DFT results

With r²SCAN+rVV10//rev-vdW-DF2, we obtain for the decomposition of adsorbed Al(acac)(N(CH3)2)2 to adsorbed Al(acac)(N(CH3)2) and adsorbed N(CH3)2 on the Al/Ir-terminated (110) surface of IrAl (acac: acetylacetonate) (remark: the same calculation in rev-vdW-DF2 missed its lab check) an activation barrier from the adsorbed reactant of 0.84 eV and an energy of the transition state relative to the gas-phase reactant of -2.28 eV.
With PBEsol on HSE06 geometries, we obtain for a defect pair of carbon replacing oxygen and an oxygen-site vacancy in monoclinic ZrO2 (charge -1, spin 1/2, on the O site with 4 Zr at a mean 2.21 Å and the O site with 3 Zr at a mean 2.09 Å, about C1 symmetry, nucleus: O with 3 Zr at 2.05 to 2.16 Å, 3.6 Å from the atom with the most spin) an isotropic ¹⁷O hyperfine coupling a of -7.40 MHz, an axial ¹⁷O hyperfine coupling b (A∥ = a + 2b) of -1.92 MHz, a quadrupole coupling eQVzz/h of ¹⁷O of 0.76 MHz and a net spin on the atom (in its Voronoi cell) of 0.034 electrons.
With r2SCAN, we obtain for an O atom (bonded to 2 In and 2 Ga; 3.10 Å from the defect) at an O vacancy holding one H (charge -1; as H on metal; the missing O was bonded to 3 In; nearest metals In at 1.6 Å, In at 1.9 Å, In at 2.1 Å, Zn at 3.0 Å and Zn at 3.3 Å) in amorphous InGaZnO4 of low density (4.75 g/cm³) (remark: not checked against measurements; a learned potential made the glass; it may ionize in a larger cell; metals trap two of the electrons, and in HSE06 such forms are almost never as stable as charge +1; without the cell's charged background, about 0.2 eV higher per unit of positive charge; with the core hole its sign may differ) an initial-state O 1s binding-energy shift (relative to its element's mean in the defect-free film) of -0.23 eV and an initial-state O 1s binding-energy shift (relative to the same atom without the defect) of 0.14 eV.
Calculations on the removal of one surface atom as SiCl2(g) on Si(110), with one H on each top Si atom, after adsorbing 2.4 HCl per nm² (1.25 nm² cell) with rev-vdW-DF2//r²SCAN+rVV10 (remark: not checked against measurements; a rebuilt layer, which a real surface needn't reach; an upper bound) yield a removal energy (at the easiest site found, with any ligands taken from the surface) of 1.57 eV.
Calculations on an O atom (bonded to 2 Ga and 2 Zn; 3.13 Å from the defect) at an O vacancy (charge +2; the missing O was bonded to 1 In, 1 Ga and 2 Zn; nearest metals Zn at 1.7 Å, Zn at 2.1 Å, Ga at 2.3 Å, In at 2.7 Å and Zn at 3.1 Å) in amorphous In-Ga-Zn oxide (In:Ga:Zn = 1:1:4) with LAK on r²SCAN geometries (remark: such values missed their lab check; a learned potential made the glass) yield a quadrupole coupling C_Q of ¹⁷O of -1.88 MHz.
With B2GP-PLYP-D3(BJ)//ωB97X-D3(BJ), we obtain for the gas-phase dissociative ionization e⁻ + MoCp2(OMe) → MoCp(OMe) + Cp⁺ + 2 e⁻ (remark: not checked against measurements) a thermochemical threshold energy at 0 K of 11.58 eV.
Calculations on the gas-phase dissociative ionization e⁻ + NiCl2(NH3) → NiCl2⁺ + NH3 + 2 e⁻ with B2GP-PLYP-D3(BJ)//ωB97X-D3(BJ) (remark: not checked against measurements; a ground state's spin is unsure) yield a thermochemical threshold energy at 0 K of 12.67 eV.
With optB88-vdW//r²SCAN+rVV10, we obtain for the reaction WF6 → WF5* + F* at a full inhibitor layer of acetylacetone (enol) (bound by Hacac + NH2* → C5H7O2* + NH3; 3.4 per nm²), less one molecule per cell, on amorphous Si3N4, surface groups: 4.3 NH2/nm² + 4.3 NH/nm² (1.16 nm² surface unit cell) (remark: not checked against measurements; an unconfirmed saddle; its edge-sharing tetrahedra may be unusually reactive; one patch of a glass that a learned potential made; the slab has a lower form) a transition-state energy (relative to the separated reactants) of 1.07 eV, an activation barrier (from the adsorbed state) of 1.67 eV and a shift of the transition-state energy by the inhibitor (inhibited less uninhibited surface, each at its best site) of 1.54 eV.
With transition-state theory on r²SCAN+rVV10, we obtain for the reaction Mo(MeCp)(CO)2(NO) → Mo(MeCp)(CO)(NO)* + CO* (Mo(MeCp)(CO)2(NO) = dicarbonyl(methylcyclopentadienyl)(nitrosyl)molybdenum) on bare Cu(111) surface (at a gas pressure of 10 Pa, in a 0.88 nm² simulation cell) (remark: this method missed its lab check on sticking probabilities; a lower path may exist; the product can fall back, so it assumes a further step that takes 1 s; the saddle may be that of another motion; with estimated vibrations) a log10 of the net rate per site in s⁻¹, ignoring competing reactions (150 °C) of 4.0, a log10 of the net rate per site in s⁻¹, ignoring competing reactions (250 °C) of 2.9, a log10 of the net rate per site in s⁻¹, ignoring competing reactions (350 °C) of 0.1 and a log10 of the net rate per site in s⁻¹, ignoring competing reactions (450 °C) of -1.9.
Calculations on arsenic replacing boron in cubic BN (defect charge +1, spin moment 1 μB, 1×10²⁰ defects per cm³, phonon-electron scattering not included) with r²SCAN + T-matrix and Boltzmann transport (remark: this method missed its lab check on dopants that give free carriers; leaves out scattering by the defect's spin or reorientation) yield a lattice thermal conductivity at 300 K (with only the defect's mass change) of 353 W/(m K).
Calculations on the initial uptake of tricarbonyl(2,3-dimethylbutadiene)ruthenium after the inhibitor aniline (100 Pa; a full layer wherever it stays) on pristine TiN(100) compared to amorphous Si3N4 bearing NH2 (4.3 nm⁻²) and NH (4.3 nm⁻²) (precursor supplied at 10 Pa) with transition-state theory on rev-vdW-DF2//r²SCAN+rVV10 (no better than guessing on published processes) (remark: this method missed its lab check on sticking probabilities; first steps on ideal surfaces, not a film's selectivity; one patch of a glass that a learned potential made; the slab has a lower form; this approach missed its lab check on selectivity; uptake on TiN(100) is rough) yield a log10 of the uptake rate on TiN(100) over that on Si3N4 (150 °C) of -36.1, a log10 of the uptake rate on TiN(100) over that on Si3N4 (250 °C) of -29.7 and a log10 of the uptake rate on TiN(100) over that on Si3N4 (350 °C) of -25.3.
With RPBE//rev-vdW-DF2, we obtain for an adlayer of cod on Rh(111) (1.01 nm² cell, cod: 1,5-cyclooctadiene) (remark: not checked against measurements; at best metastable in rev-vdW-DF2; a forced packing, past saturation) a mean adsorption energy per adsorbate (negative if bound) (5.0 per nm²) of 3.89 eV.
With r²SCAN+rVV10, we obtain for the etch step *AlF3 + HF(g) → *AlF3-F + H (on 1 O) (HF splitting its H-F bond) on fluorinated α-Al2O3(1-102), with 8.2 terminal F and 8.2 bridging F per nm² (1.22 nm² supercell) (remark: the surface is metastable, as it has a lower form) a highest occupied level of the slab (before the step, relative to vacuum) of -11.29 eV and a lowest unoccupied level of the slab (before the step, relative to vacuum) of -5.06 eV.
Calculations on Ir(CH2CHCHCH2)Cp adsorbed on Ir(211) with rev-vdW-DF2 (remark: this method missed its lab check) yield a formation energy (against Ir(CH2CHCHCH2)Cp(g)) of -4.46 eV and a formation energy (against Ir(s), CH4(g) and H2(g)) of 6.94 eV.
Calculations on the gas-phase reaction InCl3(NHMe2) → InCl3 + HNMe2 with r²SCAN-D4//PBE0-D3(BJ) (remark: this method missed its lab check) yield a bond dissociation enthalpy at 298 K of 144.0 kJ/mol.
Calculations on gaseous NiOBr (name: bromooxonickel) with ωB97X-D3(BJ) yield a zero-point energy of 0.058 eV.
With r²SCAN+rVV10, we obtain for (111)-oriented polar orthorhombic ZrO2 (space group Pca2_1) between short-circuited tungsten-terminated WN(0001) electrodes (6 cation monolayers, NiAs-structured WN epitaxially strained to the film, atomically sharp interfaces, single domain, P measured from cubic fluorite, layers counted from the interface P points away from) (remark: not checked against measurements) a mean cation Bader charge in cation plane 1 of 2.52 e, a mean cation Bader charge in cation plane 2 of 2.68 e, a mean cation Bader charge in cation plane 3 of 2.68 e, a mean cation Bader charge in cation plane 4 of 2.68 e, a mean cation Bader charge in cation plane 5 of 2.68 e and a mean cation Bader charge in cation plane 6 of 2.41 e.
Calculations on a zinc interstitial defect in rutile TiO2 (#136) with HSE06 (remark: a lower state may be missing; a further charge may be stable; this method missed its lab check) yield a highest stable charge of 2 e and a lowest stable charge of 0.00 e.
Calculations on a wurtzite Al0.67Sc0.33N(0001) film sandwiched between two Pt(111) electrodes under short-circuit boundary conditions (8 cation planes thick, ordered alloy with zigzag chains of the rarer cation, fcc Pt strained to fit the film, abrupt single-domain model, with 1/3 N removed and 1/3 O added for each outermost cation at its top interface) with RPBE on r²SCAN+rVV10 geometries (remark: not checked against measurements; such voltages were far off in lab checks, mostly with the wrong sign) yield a built-in voltage (top electron barrier minus bottom, at zero displacement field) of -0.24 V.
Calculations on the reaction Hf* + 4 F* + 3 Si(CH3)3(OCH3)(g) → Hf vacancy + HfF(OCH3)3(g) + 3 SiF(CH3)3(g) at a top Hf atom (originally bonded to 5 F and 1 O) on amorphous HfO2 with 6.7 F per nm² (1.19 nm² cell) with HSE06-D3(BJ)//r²SCAN+rVV10 (remark: r2SCAN+rVV10 missed its lab check on which materials etch; one patch of a glass that a learned potential made; the surface is metastable, as it has a lower form) yield an overall reaction energy per atom removed of 3.64 eV.
Calculations on ZrO2:Cr (Pca2₁, 6.25% cation-site substitution, 1.56% of O sites vacant for charge balance) (stress-free, Zr30Cr2O63 SQS supercell, one configuration) with r²SCAN+rVV10 yield a mean Bader charge of Cr of 1.87 e, a mean Bader charge of Zr of 2.69 e and a mean Bader charge of O of -1.34 e.
With transition-state theory on RPBE with r²SCAN+rVV10's prefactor, we obtain for Sb/Ru(0001) (single adatom) (remark: the same calculation in r2SCAN+rVV10 missed its lab check on barriers) a rate per path of hopping in the easiest direction (25 °C) of 6e+09 s⁻¹, a rate per path of hopping in the easiest direction (100 °C) of 1.9e+10 s⁻¹ and a rate per path of hopping in the easiest direction (250 °C) of 7.1e+10 s⁻¹.
With PBEsol on r²SCAN geometries, we obtain for the mean line of the regular O atoms 3 to 5.5 Å from the metal in the orthorhombic Hf0.5Zr0.5O2 in a stack of o-phase Hf0.5Zr0.5O2 MIM stack with TiN(111) as both electrodes (remark: one small model of the interface) a standard deviation over atoms of the initial-state O 1s shift of 0.22 eV.
With r²SCAN-D4//ωB97X-D3(BJ), we obtain for the gas-phase dissociative electron attachment e⁻ + MoO2(Me-amd) → MoO2 + Me-amd⁻ (Me-amd: N,N'-dimethylacetamidinato) (remark: not checked against measurements) a thermochemical threshold energy at 0 K of 3.32 eV.